Computed values

- thermal ALD of Ru on Ru(10$\bar{1}$1) using Ru(dmpd)2 followed by O$_{3}$ and then H$_{2}$, doses: 10 Pa for 2 s then 100 Pa for 10 s then 100 Pa for 10 s, with 5 s purges, dmpd: 2,4-dimethylpentadienyl: a mean-field microkinetic model on RPBE//rev-vdW-DF2 (worse than guessing on published processes) (remark: this model missed its lab check; the model has no sink for the precursor's carbon, so any that stays limits growth; saturation is unsure, as dense layers rebuild the surface; no growth of Ru; that may be false, as this functional puts deposition too far uphill) net Ru growth per cycle (100 °C) 0.00 atoms/nm², net Ru growth per cycle (200 °C) 0.00 atoms/nm²